Computed values

| formula | symmetry | theory | surface energy σ [J m⁻²] |
|---|---|---|---|
| TbAlSi₂(10-11) surface | P-3m1 | DFT (r2SCAN) | 0.89 |
| CaLa₂Se₄(213) surface | I-42d | r2SCAN+rVV10 | 0.81 |